Crystal & Space group & Functional & Result \\
\hline
rhombohedral Mg$_{5}$SeS$_{4}$ & R$\bar{3}$m, rhombohedral & r2SCAN+rVV10 & mean atomic volume 18.0 Å³/atom \\
cubic CoV & Pm$\bar{3}$m, cubic & r2SCAN, with independent particles & thin-film extinction coefficient (k) at λ = 248 nm 3.28; thin-film refractive index (n) at λ = 248 nm 1.38 \\
Ti2Si & I4/mcm & r2SCAN & mean atomic volume 15.5 Å³/atom \\
tetragonal Nb$_{3}$Ge$_{2}$ & P4/mbm, tetragonal & r2SCAN+rVV10 & mean atomic volume 16.6 Å³/atom \\